DFT results

[RPBE] Pd at the Σ3 (112)[1-10] symmetric tilt grain boundary in fcc Cu, one solute atom per 0.63 nm² (remark: the same calculation in r2SCAN missed its lab check): solute segregation energy to the lowest-energy site from a substitutional site in bulk Cu (negative if bound) = -0.10 eV